{"formula": "bare Ru(0001) slab", "case": "(1-ethyl-1,4-cyclohexadiene)(ethylbenzene)ruthenium adsorbed on a full inhibitor layer of butylphosphonic acid (bound by BuPO3H2 → PC4H10O3* + ½ H2; 5.7 per nm²), in-plane cell area 1.57 nm²", "xc": "optB88-vdW//r²SCAN+rVV10", "remark": "not checked against measurements; crowded by its periodic images; the reference layer relaxed to a lower form", "adsorption energy of the intact molecule, negative when bound [eV]": -1.03}
{"formula": "amorphous phase of InGaZnO4 (3 K/ps quench)", "case": "Zn atom (bonded to 4 O; 3.35 Å from the defect) at an O vacancy holding one H (charge -1; as H on metal; the missing O was bonded to 3 Ga; nearest metals Ga at 1.9 Å, Ga at 2.4 Å, Ga at 2.5 Å, Ga at 2.7 Å and Zn at 3.4 Å)", "xc": "LAK on r²SCAN geometries", "remark": "such values missed their lab check; a learned potential made the glass; it may ionize in a larger cell; metals trap two of the electrons, and in HSE06 such forms are almost never as stable as charge +1", "⁶⁷Zn NQCC (C_Q) [MHz]": 15.8}
{"formula": "the gas-phase ion-pair formation e⁻ + SnCl(OEt) → SnCl⁻ + OEt⁺ (rearranged) + e⁻", "xc": "PBE0-D3(BJ)//ωB97X-D3(BJ)", "remark": "not checked against measurements", "thermochemical threshold at 0 K [eV]": 8.29}
{"formula": "gas-phase dissociative ionization e⁻ + MgH(NMe2) → Mg(NMe2) + H⁺ + 2 e⁻", "xc": "r²SCAN-D4//ωB97X-D3(BJ)", "remark": "not checked against measurements", "thermochemical threshold at 0 K [eV]": 16.42}
{"formula": "sapphire (aluminum oxide)", "case": "Al-site vacancy complexed with C substituting for Al (V_Al–C_Al), charge -1, spin 1/2, about C1 symmetry, nucleus: Al with 6 O at 1.80 to 2.05 Å, 1.94 Å from the atom with the most spin", "xc": "HSE06", "remark": "the isotropic part lacks core polarization", "aluminum-27 A-tensor principal value closest to zero [MHz]": -17.6, "²⁷Al principal hyperfine constant Aii (middle in magnitude) [MHz]": -20.6, "²⁷Al principal hyperfine constant Aii (largest in magnitude) [MHz]": -20.9}
{"formula": "D022 HfGa3", "case": "(111) surface orientation, [1-10] transport direction, no grain boundaries, purely diffuse surface scattering", "xc": "r²SCAN + a Boltzmann size-effect model", "remark": "not checked against measurements; its bulk resistivity comes from a calculation that missed its lab check", "resistivity of a 5 nm wide square wire at 295 K [micro-ohm cm]": 28.6, "resistivity of a 10 nm wide square wire at 295 K [micro-ohm cm]": 20.0, "resistivity of a 20 nm wide square wire at 295 K [micro-ohm cm]": 15.5}
{"formula": "C2H2 adsorbate on the clean (111) surface of copper", "case": "molecularly adsorbed at 1.14 per nm²", "xc": "rev-vdW-DF2", "remark": "the same calculation in r2SCAN+rVV10 missed its lab check", "ΔE_ads (negative means binding) [eV]": -1.47}
{"formula": "3C-silicon carbide", "sg": "F-43m", "case": "Ag substituting for C (Ag_C), charge state +3", "xc": "PBEsol", "remark": "from a small supercell, whose images affect the defect strongly", "Ag–Si distance to the 4 nearest Si neighbors [angstrom]": 2.31, "Ag–Si stretching force constant for the 4 nearest Si neighbors [eV/Å²]": 10.2}
{"formula": "MeNH2 adsorbed on bare TiN(100)", "case": "molecularly adsorbed at 0.86 per nm²", "xc": "vdW-DF2", "remark": "the same calculation in r2SCAN+rVV10 missed its lab check; the program warned about an electronic state", "ΔE_ads (negative means binding) [eV]": -0.93}
{"formula": "HfF4(100) facet", "case": "reaction Hf(PEt3)* + 4 F* → Hf vacancy + HfF4(PEt3)(g) at a top Hf atom (originally bonded to 6 F), 1.52 nm² slab cell", "xc": "HSE06-D3(BJ)//r²SCAN+rVV10", "remark": "not checked against measurements", "desorption energy (E_des) of the etch product [eV]": 4.21}
{"formula": "(111)-oriented rock-salt MgO/BeO superlattice", "case": "1 and 1 cation planes in turn, stress-free, space group R32", "xc": "r²SCAN+rVV10", "remark": "not checked against measurements; the rock-salt cell is probably only metastable; the structure is a saddle, not a minimum", "average Mg bond length [angstrom]": 2.036, "minimum bond length around Mg [angstrom]": 2.001, "CN_eff(Mg)": 5.9, "maximum deviation of magnesium from its ideal crystallographic position [angstrom]": 0.09, "average Be bond length [angstrom]": 1.741, "minimum bond length around Be [angstrom]": 1.627}
{"formula": "amorphous indium-zinc oxide (1:5 In:Zn)", "case": "Zn atom (with a share of the trapped electrons; neighbours O at 2.00, 2.00 and 2.04 Å; nearest metal Zn at 2.56 Å; 1.87 Å from the defect) at an O vacancy (charge 0; the missing O was bonded to 4 Zn; nearest metals Zn at 1.7 Å, Zn at 1.9 Å, Zn at 2.1 Å, Zn at 2.8 Å and Zn at 2.9 Å)", "xc": "r2SCAN", "remark": "a learned potential made the glass; it may ionize in a larger cell", "ns(defect) − ns(no defect) within the same atom's sphere": 0.06}
{"formula": "surface reaction MoF4_ads → MoF3_ads + F_ads on single-crystal Mo(111)", "xc": "harmonic transition-state theory on r²SCAN+rVV10//rev-vdW-DF2", "remark": "the same calculation in rev-vdW-DF2 missed its lab check on barriers; no saddle, as the path falls straight to the products; a reactant or product has no intact minimum", "log10 of the backward rate constant in site⁻¹ s⁻¹ at 300 °C and unit coverages": 5.2}
{"formula": "a-SiO2 with 4.1 F/nm²", "case": "reaction MoCl5 → MoCl4* + Cl* (opening one of the surface's Si-O bonds), in-plane cell area 1.45 nm²", "xc": "optB88-vdW//r²SCAN+rVV10", "remark": "not checked against measurements; one patch of a glass that a learned potential made; the slab has a lower form", "reaction energy from the separated reactants to the adsorbed products [eV]": -0.61}
{"formula": "hydroxylated monoclinic HfO2(-111) with terminal and bridging OH densities of 2.3 and 2.3 nm⁻² respectively", "case": "band of the C-C stretch of CH3 bonded to C (mixed with the skeletal bend at Zn bonded to C and two O; one mode per cell) at the reacting site after the step O-H* + ZnEt2 → O-ZnEt* + C2H6, 1.3 nm² per periodic cell", "xc": "r²SCAN+rVV10", "remark": "the product may have lower forms", "mean bond distance of the stretching bonds [angstrom]": 1.535, "axial component of the bond's Cartesian interatomic force constant [eV/Å²]": 17.3, "share of the assigned vibration in the band [%]": 58}
{"formula": "Ir(CH2CHCH2)(CH2CCH2) on Ir(211)", "xc": "optB88-vdW//rev-vdW-DF2", "remark": "the same calculation in rev-vdW-DF2 missed its lab check", "reaction energy of formation from solid iridium, gaseous CH4 and gaseous H2 [eV]": 3.49}
{"formula": "Si(CH3)3(ads) → Si(CH3)2(ads) + CH3(ads) on W(110)", "xc": "rev-vdW-DF2", "TS Si···C distance (bond cleavage) [angstrom]": 2.34, "magnitude of the TS imaginary frequency with the slab atoms held fixed [cm⁻¹]": 231, "q_Bader(ads) at the TS [e]": -0.40, "zero-point energy contribution to the forward activation barrier [eV]": -0.04}
{"formula": "amorphous multicomponent oxide with In, Ga and Zn cations in a mole ratio of 1:3:6", "case": "O atom (neighbours Ga at 1.86 Å (which has 3 O), Zn at 1.89 Å (4 O), In at 2.11 Å (5 O); 2.93 Å from the defect) at an O vacancy (charge +1; the missing O was bonded to 1 Ga and 3 Zn; nearest metals Ga at 1.7 Å, Zn at 2.1 Å, Zn at 2.4 Å, Zn at 2.7 Å and Zn at 3.3 Å)", "xc": "r2SCAN", "remark": "not checked against measurements; a learned potential made the glass; this form is never the stable one in HSE06", "one-third of the trace of the ¹⁷O hyperfine tensor [MHz]": -68.5, "¹⁷O hyperfine principal value (smallest in magnitude) [MHz]": -61.0, "principal ¹⁷O HFCC (middle in magnitude) [MHz]": -61.6, "¹⁷O hyperfine tensor eigenvalue of greatest magnitude [MHz]": -82.9}
{"formula": "cubic STO", "case": "Co substituting for Ti (Co_Ti)", "xc": "DD-RSH-CAM", "remark": "less sure for a partly filled d or f shell; a charge may not be stable; this method missed its lab check", "charge-state transition level (2+/+) referenced to the VBM [eV]": 0.85, "charge-state transition level (2+/+) under the CBM [eV]": 3.42}
{"formula": "gas-phase reaction Ir(allyl)(C2H4)2 → Ir(allyl)(C2H4) + C2H4", "xc": "a collision-limit estimate on PBE0-D3(BJ)", "remark": "not checked against measurements", "log10 of an upper bound on the high-pressure rate constant in s⁻¹ at 200 °C": 1.3, "log10 of an upper bound on the high-pressure rate constant in s⁻¹ at 300 °C": 4.3, "log10 of an upper bound on the high-pressure rate constant in s⁻¹ at 400 °C": 6.4}
{"formula": "the aqueous cleavage of the Ge-H bond of GeH(GeH3)2-H (a cluster model of germanium) by HCl", "case": "3 further explicit waters, etchant at 1 mol/L, its parts already together, direct path with no adduct", "xc": "ωB97M-V/SMD//B3LYP-D4", "remark": "this method missed its lab check", "Eel(reactant complex) − Eel(separated reactants) [kJ mol⁻¹]": -25.5, "electronic energy of the transition state relative to the separated reactants (Ge-Cl forms, Ge-H breaks and 2 H transfers) [kJ/mol]": 72.4, "Eel(product complex) − Eel(separated reactants) [kJ mol⁻¹]": -28.7}
{"formula": "clean Si(001)-2×1", "case": "band of the symmetric Si-Cl stretch of Cl bonded to Si (one mode per cell) at the reacting site after the step SiH2Cl2(g) → SiHCl2* + H* (at neighbouring atoms of two dimers in one row (bare Ge and bare Ge)), 2.4 nm² cell", "xc": "r²SCAN+rVV10", "remark": "the product may have lower forms", "harmonic frequency ω [cm⁻¹]": 512, "ν̃_harm with H replaced by ²H [cm⁻¹]": 499}
{"formula": "AlN(10-10), with one NH2 on each top Al and one H on each top N", "case": "band of the N-H stretch of weakly hydrogen-bonded NH bonded to three Al (6 modes per cell), 0.9 nm² cell", "xc": "r²SCAN+rVV10", "mean harmonic wavenumber weighted by IR intensity [cm⁻¹]": 3297, "ν̃_harm with H replaced by ²H [cm⁻¹]": 2408}
{"formula": "RhCl(CO)2 + Al(N(CH3)2)3 → Rh(N(CH3)2)(CO)2 + Al(N(CH3)2)2Cl (ligand exchange, gas phase)", "xc": "PW6B95-D3(BJ)//ωB97X-D3(BJ)", "remark": "not checked against measurements", "ΔHr(T = 298 K) [kJ mol⁻¹]": -14.6}
{"formula": "the aqueous oxidation of the Ge-H bond of GeH(GeH3)(OH)-H (a cluster model of germanium) by H2O2", "case": "3 further explicit waters, etchant at 1 mol/L, one-step oxidation", "xc": "r²SCAN-D4/SMD//B3LYP-D4", "remark": "this method missed its lab check; B3LYP-D4 and ωB97M-V disagree, so the saddle may be misplaced; ωB97M-V's barriers for Ge and SiGe are far above those from measured etch rates", "free energy of activation ΔG_act (25 °C, max. rise from reactants or any prior minimum) [kJ mol⁻¹]": 81.7, "log10 of the pseudo-first-order Eyring rate constant per bond in s⁻¹ at 25 °C and 1 mol/L etchant": -1.5}
{"formula": "a regular In-O bond near the interface of amorphous Al2O3 on amorphous In3GaZn2O8", "case": "1.7 Å into the amorphous In3GaZn2O8 from interface 1, total charge 0, reaction: In-O + H2 → In-H + H-O", "xc": "RPBE", "remark": "one path at one site in one model; may include a change elsewhere in the stack; no saddle lies above both ends; not checked against measurements", "transition-state energy, ETS, with the bare neutral site and H2 in the gas phase as the energy zero [eV]": 1.82}
{"formula": "RuCp2/Rh(111) adsorption system with no coadsorbates", "case": "coverage 1.01 per nm², reacted: split into RuC10H8 (on Rh) and 2 × H (on Rh), 2 C-H bonds opened", "xc": "r²SCAN+rVV10", "remark": "this method missed its lab check; other products may be lower", "adsorption energy with surface reaction, referenced to the gas-phase molecule (exothermic negative) [eV]": -2.64}
{"formula": "Co (cobalt)", "sg": "P6_3/mmc", "case": "unsupported 1.78-nm-thick nanosheet with (0001) faces, made, 9-monolayer film, J ∥ [11-20], 300 K", "xc": "RPBE on rescaled PBEsol geometries", "remark": "not checked against measurements", "width-normalized ballistic conductance [G₀/nm]": 25.7, "ballistic conductance per unit cross-sectional area [×10¹⁵ S/m²]": 1.09, "bulk-normalized ballistic conductance per area": 1.02, "σ/σ_bulk in the constant relaxation time approximation with τ = τ_bulk": 1.07, "ratio of majority-spin to total ballistic conductance [%]": 46}
{"formula": "one HF molecule on free-standing graphene with a divacancy whose 4 rim atoms are replaced by O", "case": "in its physisorption well", "xc": "r²SCAN+rVV10", "maximal single-atom displacement in the host sheet [angstrom]": 0.03, "net spin magnetisation [μ_B]": 0.00}
{"formula": "gaseous CH2NO2", "xc": "ωB97M-V//ωB97X-D3(BJ)", "remark": "not checked against measurements", "adiabatic IE with rearrangement upon ionization [eV]": 9.17}
{"formula": "polar o-HfO2 with 75% of the cations replaced by Zr", "case": "at zero stress, single quasirandom Zr24Hf8O64 supercell without domain walls, tensor axes: 1 long axis, 3 along P (P = 0 in fluorite)", "xc": "r²SCAN+rVV10", "remark": "not checked against measurements", "stiffness coefficient C44 [GPa]": 91, "stiffness coefficient C55 [GPa]": 93, "stiffness coefficient C66 [GPa]": 131}
{"formula": "F atom transfer from adsorbed Al(CH3)F2 to the Al-terminated RuAl(100) surface, leaving Al(CH3)F*", "xc": "harmonic transition-state theory on r²SCAN+rVV10//rev-vdW-DF2", "remark": "the same calculation in rev-vdW-DF2 missed its lab check on barriers", "log₁₀ of the forward rate constant kf (s⁻¹) at 200 °C": 0.0, "log₁₀ of the forward rate constant kf (s⁻¹) at 300 °C": 2.4, "log₁₀ of the forward rate constant kf (s⁻¹) at 400 °C": 4.1, "log10 of the backward rate constant in site⁻¹ s⁻¹ at 300 °C and unit coverages": 10.4, "log₁₀ of the surface reaction probability per collision from the gas phase at 300 °C": 0.0}